LDA predicts that Cd2SSe in P3m1 (remark: doubtful: it includes the strain energy of another functional's geometry) has an energy relative to the Pmc21 order of 4.459 meV/atom.